First-principles data

crystal & space group & method & density [g/cm³] & mean distance to the nearest neighbour [Å] & lattice constant a [Å] & lattice constant b [Å] & lattice constant c [Å] \\
\hline
Ag2InAlSe4 & Aem2 & PBEsol & 5.417 & 2.462 & 8.440 & 8.457 & 11.57 \\